Computed values

Ba3Rh7Zn2 in R-3m by r²SCAN => permittivity at 633 nm (ε1) -5.5, permittivity at 633 nm (ε2) 22
Rh2ZnB in R3m by r²SCAN => permittivity at 633 nm (ε1) -0.97, permittivity at 633 nm (ε2) 12
LaY3Rh4 in R-3m by r²SCAN => permittivity at 633 nm (ε1) -3.2, permittivity at 633 nm (ε2) 11
Hf4CuInC2 in P-6m2 by r²SCAN => permittivity at 633 nm (ε1) -1.4, permittivity at 633 nm (ε2) 13
Ba2Ag4Ga3Ge in P-4m2 by r²SCAN => permittivity at 633 nm (ε1) -11, permittivity at 633 nm (ε2) 17
Pd12Al3Bi in P4/mmm by r²SCAN => permittivity at 633 nm (ε1) -5.8, permittivity at 633 nm (ε2) 30
BaLaCu2Si2 in P-3m1 by r²SCAN => permittivity at 633 nm (ε1) -2.6, permittivity at 633 nm (ε2) 8.4
Ba2IrGa7 in P-4m2 by r²SCAN => permittivity at 633 nm (ε1) -9.3, permittivity at 633 nm (ε2) 21
Sr4Ga2Bi5 in P2/m by r2SCAN+rVV10 => permittivity at 633 nm (ε1) 0.40, permittivity at 633 nm (ε2) 14
ZrV6P4 in P-6m2 by r²SCAN => permittivity at 633 nm (ε1) 4.3, permittivity at 633 nm (ε2) 26
Zr2TiC2 in C2/m by r²SCAN => permittivity at 633 nm (ε1) 4.1, permittivity at 633 nm (ε2) 11
Sr6Bi2ON in Fm-3m by r2SCAN+rVV10 => permittivity at 633 nm (ε1) 5.4, permittivity at 633 nm (ε2) 0.41
HoPdBi in F-43m by r²SCAN => permittivity at 633 nm (ε1) 17, permittivity at 633 nm (ε2) 16
Ni3RhAl4 in P4/mmm by r²SCAN => permittivity at 633 nm (ε1) -1.8, permittivity at 633 nm (ε2) 7.9
Sc4SnGe2 in I-42d by r²SCAN => permittivity at 633 nm (ε1) 4.6, permittivity at 633 nm (ε2) 20
MgHf3 in I4/mmm by r²SCAN => permittivity at 633 nm (ε1) -2.1, permittivity at 633 nm (ε2) 21
ZrTi5C6 in C2/m by r²SCAN => permittivity at 633 nm (ε1) 6.1, permittivity at 633 nm (ε2) 17
Ca2MgAu2Al3 in Cm by r²SCAN => permittivity at 633 nm (ε1) 1.5, permittivity at 633 nm (ε2) 16
La4NiPd3 in Pmm2 by r²SCAN => permittivity at 633 nm (ε1) -1.8, permittivity at 633 nm (ε2) 17
Sc6IrGa5 in Cmmm by r²SCAN => permittivity at 633 nm (ε1) -1.0, permittivity at 633 nm (ε2) 23
Y2PtCu3Ga4 in P-4m2 by r²SCAN => permittivity at 633 nm (ε1) -11, permittivity at 633 nm (ε2) 12
CaYPd4 in F-43m by r²SCAN => permittivity at 633 nm (ε1) -4.6, permittivity at 633 nm (ε2) 18
MgPdIn4 in I4/mcm by r²SCAN => permittivity at 633 nm (ε1) -15, permittivity at 633 nm (ε2) 29
Sr3Ni4Cu4 in I-43m by r²SCAN => permittivity at 633 nm (ε1) -4.9, permittivity at 633 nm (ε2) 16
Pd3Zn in P63/mmc by r²SCAN => permittivity at 633 nm (ε1) -6.9, permittivity at 633 nm (ε2) 17
Mg6PtIn in R-3m by r²SCAN => permittivity at 633 nm (ε1) -22, permittivity at 633 nm (ε2) 26
Zr2MnIr in P4/mmm by r²SCAN => permittivity at 633 nm (ε1) -4.9, permittivity at 633 nm (ε2) 20
Pd3Bi in Pmma by r²SCAN => permittivity at 633 nm (ε1) -6.9, permittivity at 633 nm (ε2) 22
NbMn2Al5 in I4/mmm by r²SCAN => permittivity at 633 nm (ε1) 3.1, permittivity at 633 nm (ε2) 23
CaAg6O8 in Fm-3m by r²SCAN => permittivity at 633 nm (ε1) 4.3, permittivity at 633 nm (ε2) 3.8
Sc2ZrRh4Zn in R-3m by r²SCAN => permittivity at 633 nm (ε1) -1.3, permittivity at 633 nm (ε2) 13
Y2Cu2Ga3 in Cmcm by r²SCAN => permittivity at 633 nm (ε1) 0.78, permittivity at 633 nm (ε2) 15